Simulation summary

DFT-r2SCAN predicts that Sr2ScRuO6 (Fm-3m, no. 225) has an energy above the convex hull of 8 meV atom⁻¹, an atomization energy per atom of 5.86 eV atom⁻¹ and a D_calc of 5.45 g/cm³.